First-principles data

1. monoclinic ordered Mg0.5Zn0.5Se (Cm): DFT-PBEsol average bond length from Zn to its 4 closest atoms 2.463 Å, average bond length from Mg to its 4 closest atoms 2.553 Å